Calculated properties

## Zr₆C₅(110) slab (C2/m), film 9.5 angstroms in thickness
LDA results
theoretical E_gap: 0.00 eV

## Ti4C2SSe (P-6m2), Cl substituting for S, 1 in 4
SevenNet-0 (machine-learned potential) results
substitution energy: 0.50 eV

## ZrIrGa2 (Cmcm)
r²SCAN results
unit cell dimension a: 4.232 Å
unit-cell parameter b: 9.736 Å
unit cell dimension c: 6.450 Å

## Zr2Ti4CrN7 (I4/mmm)
r²SCAN results
remark: not the ground state
formation energy per atom: -1.72 eV/atom